ωB97M-V//ωB97X-D3(BJ) predicts that the gas-phase ion-pair formation e⁻ + Ga(NH2)2 → Ga(NH2)⁺ + NH2⁻ + e⁻ (remark: not checked against measurements) has a thermochemical threshold E_th(0 K) of 9.39 eV.